Simulation summary

Calculations on Hf2Nb2CN3 (Pmm2) with DFT-r2SCAN yield a calculated bandgap energy of 0.00 eV.

Calculations on Al5P4As (I-4m2) (-2.4% uniaxial strain along [100]) with ωB97X (remark: doubtful: the k-mesh, or the interpolation on it, may be too coarse) yield a calculated bandgap energy of 7.45 eV.

Calculations on Hg4MgS4Se (R3m) with HISS yield a calculated bandgap energy of 1.19 eV.

Calculations on Al3Cu2 (P-3m1) (+3.6% shear strain between [11-20] and [0001]) with DFT-HSE06 yield a calculated bandgap energy of 0.00 eV.